{"compound": "[Au(NH₃)₂(OH)(H₂O)]²⁺(aq)", "system": "singlet square-planar complex", "method": "ωB97M-V/SMD//B3LYP-D4 with no outer waters", "partial charge on Au from IAO population analysis [e]": 1.44, "mean IAO charge per ammine ligand [e]": 0.38, "IAO charge on the hydroxide ligand [e]": -0.43, "OH2 ligand group charge from intrinsic atomic orbital analysis [e]": 0.23, "q_IAO(most positive H) [e]": 0.466}
{"compound": "aqueous [Au(C3H3O4)(OH)(H2O)2]⁺", "system": "square planar, singlet, ligand bound by 1 carboxyl O, protonated at carboxyl O; ligand, in any protonation state: malonate", "method": "ωB97M-V/SMD//B3LYP-D4 with no outer waters", "partial charge on Au from IAO population analysis [e]": 1.50, "intrinsic atomic orbital charge on the malonate ligand [e]": -0.46, "average IAO charge per water ligand [e]": 0.20, "IAO charge on the hydroxide ligand [e]": -0.45, "q_IAO(most positive H) [e]": 0.466}
{"compound": "[Au(NH₃)(H₂O)₃]3+ (solvent: water)", "system": "singlet square-planar complex", "method": "ωB97M-V/SMD//B3LYP-D4 with no outer waters", "partial charge on Au from IAO population analysis [e]": 1.56, "intrinsic atomic orbital charge on the ammonia ligand [e]": 0.50, "average IAO charge per water ligand [e]": 0.31, "q_IAO(most positive H) [e]": 0.483}